compound, case, theory, remark, result
cobalt–cesium neutral-atom pair in isolation, "lowest electronic state found, spin-unrestricted", scalar-relativistic PBE0, unlike r2SCAN's, net number of unpaired spins at a separation of 0.4 Å 2; net number of unpaired spins at a separation of 0.5 Å 2
boron–molybdenum neutral-atom pair in isolation, "lowest electronic state found, spin-unrestricted", scalar-relativistic r2SCAN, -, net number of unpaired spins at a separation of 0.9 Å 3; net number of unpaired spins at a separation of 1 Å 3; net number of unpaired spins at a separation of 1.1 Å 3; net number of unpaired spins at a separation of 1.2 Å 3; net number of unpaired spins at a separation of 1.3 Å 1; net number of unpaired spins at a separation of 1.4 Å 1
titanium–barium neutral-atom pair in isolation, "lowest electronic state found, spin-unrestricted", scalar-relativistic r2SCAN, "spin-contaminated, so the true ground state's may differ", net number of unpaired spins at a separation of 0.45 Å 2
magnesium–ruthenium neutral-atom pair in isolation, "lowest electronic state found, spin-unrestricted", scalar-relativistic r2SCAN, -, net number of unpaired spins at a separation of 2.2 Å 2; net number of unpaired spins at a separation of 2.4 Å 4
aluminum–barium neutral-atom pair in isolation, "lowest electronic state found, spin-unrestricted", scalar-relativistic MP2, unlike r2SCAN's, net number of unpaired spins at a separation of 0.4 Å 1
sulfur–niobium neutral-atom pair in isolation, "lowest electronic state found, spin-unrestricted", scalar-relativistic PBE0, unlike r2SCAN's, net number of unpaired spins at a separation of 1.2 Å 3
an isolated pair of neutral P and Bi atoms, "lowest electronic state found, spin-unrestricted", scalar-relativistic Hartree-Fock, unlike r2SCAN's, net number of unpaired spins at a separation of 0.4 Å 4
an isolated pair of neutral Pt and Pb atoms, "lowest electronic state found, spin-unrestricted", scalar-relativistic r2SCAN, "spin-contaminated, so the true ground state's may differ", net number of unpaired spins at a separation of 0.5 Å 0.00